DFT results

| compound | space group | functional | result | experimental value |
|---|---|---|---|---|
| θ-Al2Cu | I4/mcm | DFT-r2SCAN | lattice constant a 6.010 Å; lattice constant c 4.776 Å; density 4.524 g/cm³; mean distance to the nearest neighbour 2.501 Å | a = 6.06, c = 4.87 Å (θ), density 4.34 g/cm³ (θ, tetragonal) |
| Sr$_3$GeS | Pm$\bar{3}$m, no. 221 | BEEF-vdW | lowest optical phonon at the zone centre (negative if imaginary) -37.27 cm⁻¹ | - |